r2SCAN+rVV10 run on Mo(110), with half a layer of O in threefold hollows (2×1), surface Mo atom (bonded to O and 10 Mo, and to Cl of the adsorbate; 1.1 Å below the adsorbate-free surface's top heavy atom; one of 2 alike) beside intact adsorbed MoCl5, coverage 0.89 per nm² (remark: partly dissociated, with a bond stretched by over 18%; at best metastable, as a reacted form is lower) finished: bond length Mo-O = 2.07 Å, shortest bond length Mo-Mo = 2.62 Å, longest bond length Mo-Mo = 3.22 Å, bond length Mo-Cl (to the adsorbate) = 2.65 Å